Crystal	Space group	Functional	Result
Ba6Rh2Pt	P-31m, #162	r2SCAN meta-GGA	d ln M/d ln V -0.27; inverse volume compressibility 24.0 GPa
PbCo(SO4)2	C2/m, #12	r2SCAN+U shifted to the HSE06 gap	refractive index n (λ → ∞) 1.75; high-frequency relative permittivity 3.06; RI at 589 nm 1.77; birefringence Δn at long wavelengths 0.041; birefringence value (Δn) at λ = 589 nm 0.043; Abbe number 50
ScPdPtGa	F-43m	r2SCAN meta-GGA	shear modulus 27.0 GPa; Young's modulus 76.5 GPa; Poisson ratio 0.42; D_calc 10.8 g/cm³; inverse volume compressibility 155 GPa; universal elastic anisotropy (AU) 3.3
Sr2AuGa5	Cmcm, #63	r2SCAN meta-GGA	Re εr at 633 nm wavelength -2.1; dielectric loss factor ε″ at 633 nm wavelength 22
BaPdAlSi2	I-4m2, #119	r2SCAN meta-GGA	unscreened Drude plasma energy 4.12 eV; minimum principal-axis bare plasma energy ħω_p,min 3.11 eV; lowest plasmon energy 12.84 eV; solar absorptance of an opaque sample 49 %; light transmittance τv of a 10 nm layer 24 %; width of the energy range where the principal components of Re ε differ in sign 0.00 eV
Zr3Co2RhGa3	P-62m, #189	r2SCAN meta-GGA	CIELAB lightness L* 79; colour parameter a* -1; CIELAB b* 2; C* 2
ScMnRu	Imma, #74	r2SCAN meta-GGA	bulk modulus B0 132 GPa
Pr6Fe13Sn	I4/mcm, #140	r2SCAN meta-GGA	nearest-neighbour Fe–Fe distance 2.43 Å; Pr–Fe nearest-neighbor distance 3.09 Å; Pr–Sn nearest-neighbor distance 3.40 Å
C16H11ClN2O4	P-1, #2	r2SCAN+rVV10	atomic volume 9.9 A^3/atom
Ca2MgNpN4	I4/mmm, #139	r2SCAN meta-GGA	me* (DOS) 9.2 m_0; CB effective density of states at 300 K 7e+20 per cm³; E(next same-spin CB) − E(lowest CB) 0.00 eV; hole DOS effective mass 37 m_0; effective density of states in the valence band at 300 K 5.6e+21 per cm³; splitting between the top valence band and the next same-spin band 0.20 eV
Fe13Ge2	P-1	r2SCAN meta-GGA	elastic stiffness C45 -2.7 GPa; elastic stiffness C46 8.5 GPa; elastic stiffness C56 4.2 GPa
Y5MgAu6	Immm, #71	r2SCAN meta-GGA	bulk modulus B0 84 GPa
Rb2UI4Br2	C2/m, #12	r2SCAN+U	magnetization M 0.00 Bohr magnetons per atom
Ca3SiN3H	C2/c, #15	r2SCAN + spin-orbit coupling	energy separation of the spin-split valence bands 0.00 meV; valence-band spin-splitting strength αv 0.00 eV Å; spin splitting ΔCB 0.00 meV; linear spin-splitting coefficient of the conduction band 0.00 eV Å
Cs2NiAtO6	C2/m	r2SCAN+U	atomic volume 19.4 A^3/atom
Rb2LiTlTe2	Ibam, #72	r2SCAN+rVV10	formation energy relative to the convex hull 46 meV/atom; E_coh 2.75 eV atom⁻¹; D_calc 4.83 g/cm³; formation energy E_f calculated with spin–orbit coupling (SOC) -0.962 eV atom⁻¹
Nb4MoRu3	Pmmm, #47	r2SCAN meta-GGA	ρλ along the worst axis 16.2 ×10⁻¹⁶ Ω m²; transport spin polarization 1 %
TaV2W3Mo6	Cmmm, #65	r2SCAN meta-GGA	Re εr at 633 nm wavelength -2.2; dielectric loss factor ε″ at 633 nm wavelength 27
CaLaSbTe	R3m, #160	r2SCAN+rVV10	theoretical Eg 0.66 eV
β-hafnium nitride iodide	-	r2SCAN+rVV10	ΔHf -1.64 eV atom⁻¹
Ca4PCl5	C2/m	r2SCAN+rVV10	theoretical lowest direct bandgap 2.22 eV
Ag3Zn	P63/mmc	r2SCAN meta-GGA	interband ε2 at 3 eV 2.8; interband ε2 at 5 eV 4.1
Y5Hf	Cmmm, #65	r2SCAN meta-GGA	ρλ along the worst axis 22.7 ×10⁻¹⁶ Ω m²; transport spin polarization -55 %
NaBiIn4S8	R3m	r2SCAN+rVV10	S 3p electron count per atom (filled states) 4.7; barycentre of the filled part of the S 3p band referenced to the valence band edge Ev -2.35 eV